gaseous Co(OAc)3, name: tris(acetato)cobalt by ωB97X-D3(BJ) -> Co–O distance (center to ligand) 1.917 angstrom, minimum O-Co-O angle 68 degrees, maximum bond angle θ(O-Co-O) 165 degrees